DFT results

We ran r2SCAN on Mg14GaSi (Amm2, #38) and found that its hyperbolic window width is 0.00 eV and its mean imaginary part of the interband dielectric function from 800 to 2500 nm is 94.
We ran r2SCAN on Fe4Co (I4/mmm, #139) and found that its hyperbolic window width is 0.00 eV and its mean imaginary part of the interband dielectric function from 800 to 2500 nm is 20.
When NiCu2Zn (I-4m2) is calculated with r2SCAN, the hyperbolic window width is 0.00 eV and the mean imaginary part of the interband dielectric function from 800 to 2500 nm is 23.
When Sr2YAu2 (P4/mbm, #127) is calculated with r2SCAN, the hyperbolic window width is 0.00 eV and the mean imaginary part of the interband dielectric function from 800 to 2500 nm is 37.
We ran r2SCAN on ScAu3 (I4/mmm, #139) and found that its hyperbolic window width is 0.00 eV and its mean imaginary part of the interband dielectric function from 800 to 2500 nm is 32.
When SrPtAl11 (C2/m, #12) is calculated with r2SCAN, the hyperbolic window width is 0.00 eV and the mean imaginary part of the interband dielectric function from 800 to 2500 nm is 80.
We ran r2SCAN on LaCu2Zn (P63/mmc, #194) and found that its hyperbolic window width is 0.00 eV and its mean imaginary part of the interband dielectric function from 800 to 2500 nm is 35.
When LaRhGa2 (Cmmm, #65) is calculated with r2SCAN, the hyperbolic window width is 0.00 eV and the mean imaginary part of the interband dielectric function from 800 to 2500 nm is 32.
When ScCu5In7 (Imm2) is calculated with r2SCAN, the hyperbolic window width is 0.00 eV and the mean imaginary part of the interband dielectric function from 800 to 2500 nm is 45.
When Y2AuGa (Amm2) is calculated with r2SCAN, the hyperbolic window width is 0.28 eV and the mean imaginary part of the interband dielectric function from 800 to 2500 nm is 32.
We ran r2SCAN on Y4Si7 (Pmm2) and found that its hyperbolic window width is 0.00 eV and its mean imaginary part of the interband dielectric function from 800 to 2500 nm is 42.
When Mo12PtSi3 (Pmmm, #47) is calculated with r2SCAN, the hyperbolic window width is 0.00 eV and the mean imaginary part of the interband dielectric function from 800 to 2500 nm is 60.
When CaNiAg (Imma, #74) is calculated with r2SCAN, the hyperbolic window width is 0.00 eV and the mean imaginary part of the interband dielectric function from 800 to 2500 nm is 44.
We ran r2SCAN on CaMgGa (Pnma, #62) and found that its hyperbolic window width is 0.00 eV and its mean imaginary part of the interband dielectric function from 800 to 2500 nm is 30.
We ran r2SCAN on Sr2Pd4PtSn3 (P-4m2, #115) and found that its hyperbolic window width is 0.00 eV and its mean imaginary part of the interband dielectric function from 800 to 2500 nm is 29.
We ran r2SCAN on Y6MgAg5 (Immm, #71) and found that its hyperbolic window width is 0.00 eV and its mean imaginary part of the interband dielectric function from 800 to 2500 nm is 31.